1. post-reaction complex in the gas-phase reaction of CH3CH2SH with Si(O)(OSiH3)3 to give CH2CH2SH and Si(OH)(OSiH3)3, doublet; second reactant: a molecular model of a non-bridging oxygen, which is an Si-O radical; surface modeled: silica: ωB97M-V//ωB97X-D3(BJ) (remark: not checked against measurements) ΔH_298 with respect to the isolated reactants -114.4 kJ mol⁻¹
2. the product complex of the gas-phase silylation MoO2I2 + Si2H6 → MoO2(SiH3)I + SiH3I, singlet: PBE0-D3(BJ)//ωB97X-D3(BJ) (remark: not checked against measurements) ΔH_298 with respect to the isolated reactants 36.7 kJ mol⁻¹
3. an intermediate of the gas-phase ligand exchange Pt(MeCp)(CH3)3 + AlH3 → PtH(MeCp)(CH3)2 + AlH2(CH3), singlet, with both the old and the new bonds: PBE0-D3(BJ)//ωB97X-D3(BJ) (remark: not checked against measurements) ΔH_298 with respect to the isolated reactants -44.3 kJ mol⁻¹
4. IrCl3···CH3 pre-reaction complex for gas-phase abstraction leading to IrCl2 + CH3Cl, 2S + 1 = 4: r2SCAN-D4//ωB97X-D3(BJ) (remark: not checked against measurements; strong spin-orbit coupling is left out) ΔH_298 with respect to the isolated reactants -189.7 kJ mol⁻¹
5. association complex formed by TaF5 and Al(CH3)2Cl in the gas phase before they exchange ligands to yield TaClF4 and Al(CH3)2F, singlet state: ωB97M-V//ωB97X-D3(BJ) (remark: not checked against measurements) ΔH_298 with respect to the isolated reactants -97.4 kJ mol⁻¹
6. reactant complex of the gas-phase oxidative addition Rh(MeCp) + HI → RhH(MeCp)I, spin triplet: r2SCAN-D4//ωB97X-D3(BJ) (remark: not checked against measurements) ΔH_298 with respect to the isolated reactants -98.4 kJ mol⁻¹
7. the product complex of the gas-phase ligand exchange MoO2(acac)2 + Si2H6 → MoH(O)2(acac) + CH3C(O)CHC(CH3)OSiH2SiH3, singlet; acac: acetylacetonate: ωB97M-V//ωB97X-D3(BJ) (remark: not checked against measurements) ΔH_298 with respect to the isolated reactants 18.5 kJ mol⁻¹
8. entrance complex for the ScBr2 + HBr abstraction channel of the gas-phase H + ScBr3 reaction, total electron spin 1/2: PW6B95-D3(BJ)//ωB97X-D3(BJ) (remark: not checked against measurements) ΔH_298 with respect to the isolated reactants -36.3 kJ mol⁻¹